DFT (r2SCAN) run on low-density a-InGaZnO4 (ρ = 5.53 g/cm³), In atom (bonded to 6 O; 3.75 Å from the defect) at an O vacancy holding one H (charge +1; as H on metal; the missing O was bonded to 1 In and 2 Zn; nearest metals Zn at 1.5 Å, Zn at 1.6 Å, In at 2.5 Å, Ga at 2.9 Å and Zn at 3.4 Å) (remark: such values missed their lab check, which had only other elements; a learned potential made the glass) finished: quadrupole coupling C_Q of ¹¹⁵In = -171 MHz, field-gradient asymmetry η = 0.34